Q: What does r2SCAN give for a neutral Cu vacancy (4-fold site) in covellite CuS (P63/mmc) (36-atom cell)?
A: The average outward movement of the atoms coordinating the defect site is 0.029 Å and the largest displacement of a host atom is 0.096 Å.

Q: What does PBEsol give for Zr_U in UWB₄ (Cmmm) (1/4 substitution)?
A: The energy of substitution is -0.7 eV.

Q: What does rVV10 give for a sheet of SrThBr₆ (Pmma) (2-layer-thick film)?
A: The calculated minimum direct energy gap is 2.376 eV.

Task: estimate the r2SCAN result for the (010) surface of Ru3NiAl6 (Amm2) (6.5 Å film).
Answer: mean nearest-neighbor separation 2.497 Å, separation of the film's two opposite outermost atomic planes 4.586 Å and minimum nearest-neighbour distance 2.376 Å

Task: estimate the PBEsol result for a TiZn₃(0001) slab (P6₃/mmc) (film thickness 10.7 Å).
Answer: electronic density of states near the Fermi level (within about 0.2 eV) 0.867 states/eV per atom

Q: What does PBEsol give for P_S in Rb₂CoS₂ (Ibam) (dopant: P, 25%) (remark: not the ground state)?
A: The electronic density of states near the Fermi level (within about 0.4 eV) is 0.593 states/eV per atom, the near-EF spin polarization is -9.27 %, the net spin magnetisation per cell is 2.95 μB and the largest atomic spin magnetic moment is 1.024 μB.

Q: What does PBEsol give for Mn2Fe2Ni2Pd (Imm2) (remark: doubtful)?
A: The average bond length from Ni to its 11 closest atoms is 2.512 Å.

Task: estimate the LDA result for a CsTl₂NbTe₄(100) slab (I4̄2m) (film thickness 12.3 Å).
Answer: ionization potential 5.1 eV

Task: estimate the vdW-DF3-opt2 result for Cr₅MnSi₂ (P4̄m2).
Answer: electronic density of states near the Fermi level (within about 0.4 eV) 0.765 states/eV per atom

Q: What does optB88-vdW give for Sc_Ni⁰ (site 2 of 2) in ScNi₂Zn₁₀ (P1̄) (26-atom host supercell)?
A: The electronic density of states near the Fermi level (within about 0.4 eV) is 0.406 states/eV per atom.

Task: estimate the PBEsol result for Ca₂PtCuAl₄ (Pm).
Answer: electronic density of states near the Fermi level (within about 0.4 eV) 0.392 states/eV per atom

Q: What does HSE06 give for V₅W₄Ru (P4/mmm) (remark: doubtful: it includes the strain energy of another functional's geometry)?
A: The enthalpy of formation is -0.2 eV per atom.